Computed values

Li2TaPO6 (R-3); MACE-MPA-0+D3(BJ) (machine-learned potential); bulk modulus K 180 GPa
ordered Ge0.875Si0.125 (P3m1); GGA-PBEsol; lattice parameter a 3.977 Å; lattice parameter c 13.05 Å; mass density 4.981 g cm⁻³; average nearest-neighbor distance ⟨dNN⟩ 2.434 Å